Computed values

NO(ads) layer on MoSi2(110) (tetragonal phase, Mo/Si-term.), 1.25 nm² cell / rev-vdW-DF2 (remark: not checked against measurements) / mean adsorption energy per adsorbate at 2.4 per nm² (negative values mean binding) -3.01 eV / mean adsorption energy per adsorbate at 5.6 per nm² (negative values mean binding) -2.69 eV / mean adsorption energy per adsorbate at 8.0 per nm² (negative values mean binding) -2.47 eV / mean adsorption energy per adsorbate at 8.8 per nm² (negative values mean binding) -2.33 eV / mean adsorption energy per adsorbate at 9.6 per nm² (negative values mean binding) -2.19 eV
CH2CHCHCH2 adsorbed on Ru(10-11), 0.93 nm² cell / RPBE//rev-vdW-DF2 / mean adsorption energy per adsorbate at 1.1 per nm² (negative values mean binding) -1.27 eV / mean adsorption energy per adsorbate at 2.2 per nm² (negative values mean binding) -1.12 eV / mean adsorption energy per adsorbate at 3.2 per nm² (negative values mean binding) -0.86 eV / mean adsorption energy per adsorbate at 4.3 per nm² (negative values mean binding) -0.18 eV
adsorbed layer of AlF on Al-terminated Al3Ta(110), 1.4 nm² cell / r²SCAN+rVV10//rev-vdW-DF2 (remark: not checked against measurements; at best metastable in rev-vdW-DF2) / mean adsorption energy per adsorbate at 8.6 per nm² (negative values mean binding) -2.28 eV / mean adsorption energy per adsorbate at 12.9 per nm² (negative values mean binding) -2.22 eV
NH3* adlayer on Si–Ti-terminated C54-TiSi2(131) (cell axes a < b < c), 1.11 nm² cell / optB88-vdW//rev-vdW-DF2 (remark: not checked against measurements; at best metastable in rev-vdW-DF2; a forced packing, past saturation) / mean adsorption energy per adsorbate at 7.2 per nm² (negative values mean binding) -0.56 eV
NO* on Ru/Si-terminated RuSi(110) (CsCl-type), 0.97 nm² cell / RPBE//rev-vdW-DF2 (remark: not checked against measurements; at best metastable in rev-vdW-DF2; lies above a mixture of thinner and denser layers in rev-vdW-DF2) / mean adsorption energy per adsorbate at 13.4 per nm² (negative values mean binding) -0.13 eV / mean adsorption energy per adsorbate at 14.4 per nm² (negative values mean binding) -0.11 eV
adlayer of cod on Al-terminated θ-CuAl2(001), 1.83 nm² cell, cod: 1,5-cyclooctadiene / optB88-vdW//rev-vdW-DF2 (remark: not checked against measurements) / mean adsorption energy per adsorbate at 0.5 per nm² (negative values mean binding) -1.35 eV / mean adsorption energy per adsorbate at 1.1 per nm² (negative values mean binding) -1.41 eV / mean adsorption energy per adsorbate at 1.6 per nm² (negative values mean binding) -1.45 eV / mean adsorption energy per adsorbate at 2.2 per nm² (negative values mean binding) -1.46 eV / mean adsorption energy per adsorbate at 2.7 per nm² (negative values mean binding) -1.48 eV / mean adsorption energy per adsorbate at 3.3 per nm² (negative values mean binding) -1.34 eV
(112) facet of tetragonal WSi2, Si-terminated, with adsorbed CO, 1.24 nm² cell / optB88-vdW//rev-vdW-DF2 (remark: not checked against measurements; at best metastable in rev-vdW-DF2; lies above a mixture of thinner and denser layers in rev-vdW-DF2) / mean adsorption energy per adsorbate at 3.2 per nm² (negative values mean binding) -0.72 eV
adsorbed layer of CH3 on Si-terminated MnP-type RhSi(011), indexed with b < a < c, 1.58 nm² cell / RPBE//rev-vdW-DF2 (remark: not checked against measurements) / mean adsorption energy per adsorbate at 0.6 per nm² (negative values mean binding) -2.25 eV / mean adsorption energy per adsorbate at 2.5 per nm² (negative values mean binding) -2.25 eV / mean adsorption energy per adsorbate at 3.8 per nm² (negative values mean binding) -2.19 eV / mean adsorption energy per adsorbate at 5.1 per nm² (negative values mean binding) -2.16 eV / mean adsorption energy per adsorbate at 6.3 per nm² (negative values mean binding) -1.90 eV / mean adsorption energy per adsorbate at 7.6 per nm² (negative values mean binding) -1.69 eV